With r²SCAN on HSE06 geometries, we obtain for B on C's site next to P on Si's site in 3C-SiC (F-43m) (3C polytype, charge +1, spin 1/2, about Cs symmetry, nucleus: C with 4 Si at 1.88 to 1.91 Å, 3.07 Å from the atom with the most spin, mean of 2 alike) (remark: probably depends on the cell's size; in a test radical the isotropic part was over 25% off the all-electron value) a ¹³C Fermi contact term a of 20.1 MHz and a dipolar ¹³C hyperfine coupling constant T (A∥ = a_iso + 2T) of 8.77 MHz. With PBEsol on HSE06 geometries, we obtain for Ru_C in cubic diamond (C) (charge -1, spin 1/2, about C3v symmetry, nucleus: C with 4 C at 1.54 to 1.56 Å, 3.1 Å from the atom with the most spin, mean of 3 alike) a ¹³C Fermi contact term a of 9.77 MHz, a dipolar ¹³C hyperfine coupling constant T (A∥ = a_iso + 2T) of 0.45 MHz and a net spin within the atom's Voronoi cell of 0.004 electrons.